| crystal | case | method | remark | core-level Pd 3d5/2 binding energy (from the Fermi level, calibrated to one measured line) [eV] | core-level Pd 3d5/2 binding-energy shift (relative to the substrate's own line) [eV] | initial-state part of the Pd 3d5/2 shift (relative to the substrate's own line) [eV] | final-state (screening) part of the Pd 3d5/2 shift (relative to the substrate's own line) [eV] |
|---|---|---|---|---|---|---|---|
| clean Pd(111) | surface Pd atom (bonded to H and 9 Pd, and to Si of the adsorbate; 0.1 Å above the adsorbate-free surface's top heavy atom) beside reacted SiH(NMe2)3 (split into C6H18N3Si (on Pd) and H (on Pd)), coverage 0.95 per nm² | r2SCAN ΔSCF on r2SCAN+rVV10 geometries | its lab check passed, but had no case like this; other products may be lower | 336.13 | 1.04 | 0.40 | 0.64 |